Ni(C2H4)Cl adspecies on the Al termination of Ni2Al3(10-11); rev-vdW-DF2 (remark: a bond is so stretched that an adsorbate may be little more than its pieces); shortest bond from adsorbate Ni to surface Al 2.30 Å; shortest bond from adsorbate C to surface Al 2.05 Å; shortest bond from adsorbate Cl to surface Al 2.33 Å; longest C-H bond length within the adsorbate 1.12 Å; C-C bond length within the adsorbate 1.55 Å; Ni-Cl bond length within the adsorbate 2.33 Å